DFT results

compound  space group  case  functional  remark  result
Sc$_{4}$Ag$_{3}$NaS$_{8}$  R$\bar{3}$m  temperature: 300  self-consistent phonons (a learned potential corrected by r2SCAN, on DFT's structure as the potential relaxed it when warm)  -  minimum static SCPH frequency in the supercell at 300 K with a machine-learned potential corrected to r2SCAN 26 cm^-1; static ω of the softest cell-doubling phonon (T = 300 K, SCPH, r²SCAN-corrected ML potential) 28 cm^-1; static frequency of the lowest-lying zone-centre optic mode at 300 K by SCPH with an interatomic potential corrected to the r2SCAN level 33 cm^-1; SCPH static frequency of the lowest Γ-point optical mode (if polar) at 300 K with an r2SCAN-corrected MLIP 33 cm^-1; σ^A (300 K, SCPH, r²SCAN-corrected MLIP, incl. zero-point motion) 0.32; SCPH lattice vibrational free energy at 300 K (r2SCAN-corrected machine-learned force field) -21.5 meV/atom
AgScO2  R-3m  (10-11) surface  r²SCAN  perhaps lowered by a distortion  specific surface energy 0.97 J/m2
AuTlO$_{2}$  Imma  -  r²SCAN  -  ΔE$_{f}$ -0.46 eV/atom
BiCu2O4  C2/c  -  r2SCAN+U  -  theoretical density 8.19 g/cm3